DFT results

| formula | space group | system | theory | result |
|---|---|---|---|---|
| Ga4PAs2Sb | Amm2 | neutral Ga vacancy (next to 2 As and 2 Sb), 32-atom cell, from the pure elements | r²SCAN | E_f 2.11 eV |
| YFe2BSi | I4mm | (100) surface, 5.6 Å film | PBEsol | calculated electronic band gap 0.00 eV |
| Ba2Rh3IrSn4 | P-4m2, #115 | tin-site cadmium (Cd_Sn) (site 2 of 3), substitution level 1/16 | SevenNet-0 (machine-learned potential) | substitution energy E_sub 0.72 eV |
| TaNb4Mn5 (101) | P4/mmm, #123 | slab thickness = 5.9 Å | r²SCAN | DOS within ~0.2 eV of EF 0.809 states/eV per atom |